Compound, Symmetry, System, Theory, Result
La2ScFeO6, "P4/mmm, no. 123", 6 GPa, DFT-PBE, N(E) within ~0.2 eV of EF 0.390 states/eV per atom; spin polarization near EF -78.05 %
CaMnNiP2, "I-4m2, no. 119", -, DFT-PBEsol, N(E) within ~0.2 eV of EF 0.584 states/eV per atom